Calculations on Ir on Nb's site in Nb (Im-3m) with GGA-PBEsol (remark: this method missed its lab check) yield a triply degenerate eigenvalue of the elastic dipole tensor (> 0 for dilatation of the crystal) of -5.9 eV. Calculations on a Sn_Cd center in zinc-blende CdTe (lowest formation energy configuration for each q) with r²SCAN (remark: not checked against measurements) yield an elastic dipole P at charge +2, Fermi level at the valence band maximum, with P_ij = P δ_ij (positive for expansion of the host) of 4.4 eV. With HSE, we obtain for Sb on In's site in zinc-blende InP (F-43m) (in its lowest form at each charge) a principal value of the isotropic elastic dipole tensor, P, for q = 0 (positive = expansive) of 5.2 eV.